- Fe3CoSi4 in R3: r2SCAN electronic DOS in a window of about ±0.4 eV centered on the Fermi energy 0.423 states/eV per atom, spin polarization P close to the Fermi level -49.10 %, maximum spin magnetic moment on a single atom 1.146 μ_B
- Ta3Mo2Cr3N4 in P4mm, neutral Ta vacancy (site 3 of 3), 48-atom cell: PBEsol electronic DOS in a window of about ±0.4 eV centered on the Fermi energy 0.468 states/eV per atom, spin polarization P close to the Fermi level 5.70 %, net spin magnetization integrated over the cell 7.332 μ_B, maximum spin magnetic moment on a single atom 1.752 μ_B
- LaGaAl in P63/mmc, lead-for-gallium substitution (Pb(Ga)), substitution level 1/8: PBEsol electronic DOS in a window of about ±0.4 eV centered on the Fermi energy 0.625 states/eV per atom
- In5N3As2 in R-3m, phosphorus-for-nitrogen substitution (P(N)) (site 1 of 2), 11.1% P-doped: PBEsol (remark: doubtful: the cells may differ in a second way, such as a distortion that only some of them made, so their differences needn't come from the stated change) electronic DOS in a window of about ±0.4 eV centered on the Fermi energy 0.270 states/eV per atom
- Hf4NbC5 in R-3m, nitrogen-for-carbon substitution (N(C)) (site 3 of 3), substitution level 1/20: HSE06 electronic DOS in a window of about ±0.4 eV centered on the Fermi energy 0.162 states/eV per atom
- CrPd4Au4 in I4/mmm, neutral boron in an interstitial position (B(i)), 27 atoms per supercell: r2SCAN (remark: not the ground state) electronic DOS in a window of about ±0.4 eV centered on the Fermi energy 0.522 states/eV per atom, spin polarization P close to the Fermi level 34.37 %, maximum spin magnetic moment on a single atom 3.581 μ_B
- Mg3Y3PdCuGa in P3, neutral N interstitial, 27-atom cell: HSE12s electronic DOS in a window of about ±0.4 eV centered on the Fermi energy 0.569 states/eV per atom
- SrLa2Ni9 in R-3m: r2SCAN electronic DOS in a window of about ±0.4 eV centered on the Fermi energy 0.770 states/eV per atom, spin polarization P close to the Fermi level -34.94 %, maximum spin magnetic moment on a single atom 0.452 μ_B
- A15 niobium-germanium, gold-for-niobium substitution (Au(Nb)), substitution level 1/24: PBEsol electronic DOS in a window of about ±0.4 eV centered on the Fermi energy 0.869 states/eV per atom
- CaRu2As2 in I4/mmm, Sb substituting for As, 1 in 10: LAK electronic DOS in a window of about ±0.4 eV centered on the Fermi energy 0.314 states/eV per atom
- WReSn in I4/mmm: r2SCAN (remark: doubtful) electronic DOS in a window of about ±0.4 eV centered on the Fermi energy 0.354 states/eV per atom
- Ta2Mo2Se7Te in Pm, neutral selenium-on-molybdenum antisite (Se(Mo)) (next to 6 Se), 24 atoms per supercell: r2SCAN+SOC electronic DOS in a window of about ±0.4 eV centered on the Fermi energy 0.455 states/eV per atom